First-principles data

zirconium nickel silicide (ZrNi2Si2) [I4/mmm, tetragonal], shear strain of +2.25% between the [100] and [001] directions by HSE06 hybrid DFT → density of states within about 0.2 eV of the Fermi level 0.372 states/eV per atom
intermetallic Ti2WAl3 [Cmmm, orthorhombic] by optB88-vdW → density of states within about 0.2 eV of the Fermi level 0.680 states/eV per atom